Crystal	System	Method	Mean length of its Cu-Cu bonds to the surface before the kick [Å]	Mean length of its Cu-H bonds to the surface before the kick [Å]	q(Cu) of the kicked atom (Bader partitioning, before recoil) [e]	Mean Bader charge ⟨q_Cu⟩ of its bonding partners before the recoil [e]	Mean Bader charge ⟨q_H⟩ of its bonding partners before the recoil [e]
initially bare Cu(111), then modified (added H: 18.2 per nm²)	recoil ejection of Cu from the surface, kick along the outward normal to the Cu atom, which has 9 Cu-Cu and 3 Cu-H bonds to the surface and lies 0.85 Å below the highest atom, 0.66 nm² cell at 0 K	r2SCAN	2.54	1.69	0.25	0.16	-0.23